Simulation summary

At the hybrid DFT (HSE06) level, monoclinic Cd2MnI5Cl (space group Cm, no. 8) shows a computed band gap of 3.06 eV.
At the DFT-PBEsol level, hexagonal cobalt aluminide (CoAl) (space group P6/mmm, no. 191) (remark: without LO-TO splitting) shows a highest zone-center phonon frequency of 416 cm⁻¹.
At the PET-MAD-S 1.6 (machine-learned potential) level, Sr2MgS3 (space group P-3m1) shows an elastic constant C44 of 42.26 GPa, a Poisson's ratio (Hill average) of 0.255, a longitudinal speed of sound in a polycrystal of 5.534 km/s, a transverse speed of sound in a polycrystal of 3.175 km/s and an elastic Debye temperature of 363.9 K.
According to DFT (LDA), rhombohedral Ti3Co4Zn (space group R-3m, no. 166) has a density of states within about 0.2 eV of the Fermi level of 0.959 states/eV per atom, a spin polarisation near the Fermi level of 13.43 % and a largest spin moment on one atom of 0.357 μB.
At the hybrid DFT (HSE06) level, Sc2RuCd2 (space group I4/mmm) shows a computed band gap of 0.00 eV.
At the DFT-PBEsol level, Na2TlInF6 (space group R3) (+3% shear strain between [0001] and [11-20]) shows a static dielectric constant of 8.2.
At the PET-OMat-S (machine-learned potential) level, Al4NPSbAs (space group I-4) shows a lowest optical phonon at the zone centre (negative if imaginary) of 104.0 cm⁻¹.
According to SCAN0, monoclinic In3GaAsSb3 (space group Pm, no. 6) has a computed smallest direct gap of 0.598 eV.